| Compound | Symmetry | Functional | Calculated min. direct gap [eV] |
|---|---|---|---|
| AgGaSnSe4 | I-4 | DFT (PBEsol) | 0.743 |